Calculated properties

transition-state theory with Eckart tunneling on PW6B95-D3(BJ)//ωB97X-D3(BJ) gives Ir(acac) + CH3OH → IrH(CH3O)(acac) (oxidative addition, gas phase) (acac: acetylacetonate) (remark: the same calculation in ωB97M-V missed its lab check on rates; in ωB97M-V at 300 °C it's limited by collisions, so only an upper bound; overstated, as the saddle lies below the reactants; may be far slower at low pressure) a log10 k at 100 °C (high-pressure limit, k in cm³ molecule⁻¹ s⁻¹) of -9.4, a log10 k at 200 °C (high-pressure limit, k in cm³ molecule⁻¹ s⁻¹) of -9.3, a log10 k at 300 °C (high-pressure limit, k in cm³ molecule⁻¹ s⁻¹) of -9.4 and a log10 k at 400 °C (high-pressure limit, k in cm³ molecule⁻¹ s⁻¹) of -9.8.

transition-state theory with Eckart tunneling on PBE0-D3(BJ)//ωB97X-D3(BJ) gives the gas-phase addition of NH3 to Nb((CH3)3CN)(N(CH3)2)3 to give Nb((CH3)3CNH)(N(CH3)2)3(NH2) (with NH3 as the second reactant) (remark: not checked against measurements; may be far slower at low pressure) a log10 k at 100 °C (high-pressure limit, k in cm³ molecule⁻¹ s⁻¹) of -22.8, a log10 k at 200 °C (high-pressure limit, k in cm³ molecule⁻¹ s⁻¹) of -21.0, a log10 k at 300 °C (high-pressure limit, k in cm³ molecule⁻¹ s⁻¹) of -19.6 and a log10 k at 400 °C (high-pressure limit, k in cm³ molecule⁻¹ s⁻¹) of -18.6.

transition-state theory with Eckart tunneling on PBE0-D3(BJ)//ωB97X-D3(BJ) predicts that the gas-phase ligand exchange SiH3N(CH3)2 + SiH2I2 → SiH3I + SiH2IN(CH3)2 (remark: not checked against measurements) has a log10 k at 100 °C (high-pressure limit, k in cm³ molecule⁻¹ s⁻¹) of -21.9, a log10 k at 200 °C (high-pressure limit, k in cm³ molecule⁻¹ s⁻¹) of -20.7, a log10 k at 300 °C (high-pressure limit, k in cm³ molecule⁻¹ s⁻¹) of -19.8 and a log10 k at 400 °C (high-pressure limit, k in cm³ molecule⁻¹ s⁻¹) of -19.2.

transition-state theory with Eckart tunneling on r²SCAN-D4//ωB97X-D3(BJ) predicts that the gas-phase ligand exchange TiI4 + SiCl4 → TiClI3 + SiCl3I (remark: not checked against measurements) has a log10 k at 100 °C (high-pressure limit, k in cm³ molecule⁻¹ s⁻¹) of -32.9, a log10 k at 200 °C (high-pressure limit, k in cm³ molecule⁻¹ s⁻¹) of -29.0, a log10 k at 300 °C (high-pressure limit, k in cm³ molecule⁻¹ s⁻¹) of -26.5 and a log10 k at 400 °C (high-pressure limit, k in cm³ molecule⁻¹ s⁻¹) of -24.7.